Q: What does HSE06 on r2SCAN geometries give for an O atom (neighbours Ga at 1.86 Å (which has 3 O), Zn at 2.04 Å (5 O), Zn at 2.05 Å (4 O), Zn at 2.06 Å (5 O); 2.8 Å from the defect) at an O vacancy (charge +1; the missing O was bonded to 2 In and 1 Ga; nearest metals Ga at 1.8 Å, In at 2.4 Å, In at 3.0 Å, Zn at 3.1 Å and In at 3.4 Å) in InGaZnO4 (amorphous, low density, 5.53 g/cm³) (remark: a learned potential made the glass; it may ionize in a larger cell; this form is never the stable one in HSE06)?
A: The net s spin on the atom (in its PAW sphere) is 0.010 electrons and the net p spin on the atom (in its PAW sphere) is 0.065 electrons.